Simulation summary

α-quartz silicon(IV) oxide, N_O–Ge_Si complex, charge +1, C1 symmetry, atom: the defect's N, with 1 Si and 1 Ge as neighbours
functional: r²SCAN
on-site force constant (stiffest axis, with all other atoms held): 31.3 eV/Å²
on-site force constant (middle axis, with all other atoms held): 5.83 eV/Å²
on-site force constant (softest axis, with all other atoms held): 3.86 eV/Å²

amorphous InGaZnO4 (cooled at 3 K/ps), Ga atom (bonded to 4 O; 3.33 Å from the defect) at interstitial H (charge +1; as a hydroxyl; nearest metals Zn at 2.4 Å, Zn at 2.5 Å, In at 2.6 Å, In at 2.8 Å and Ga at 3.3 Å)
functional: HSE06 on r2SCAN geometries
remark: such values missed their lab check; a learned potential made the glass
quadrupole coupling C_Q of ⁷¹Ga: 22.7 MHz

a-HfO2 (6.7 OH/nm²), reaction OH* + triazole → C2H2N3* + H2O (triazole = 1,2,4-triazole), 1.19 nm² supercell
functional: optB88-vdW//r2SCAN+rVV10
remark: r2SCAN+rVV10 missed its lab check on barriers; a lower path may exist; one patch of a glass that a learned potential made
activation barrier (from the adsorbed state): 0.73 eV
transition-state energy (relative to the separated reactants): -0.76 eV

polar orthorhombic (Pca21) ZrO2, (001) film at +3% biaxial strain, single domain, axis 1 the long one and 3 along the polarization as counted from fluorite
functional: LDA
remark: not checked against measurements
elastic constant C44: 81 GPa
elastic constant C55: 70 GPa
elastic constant C66: 98 GPa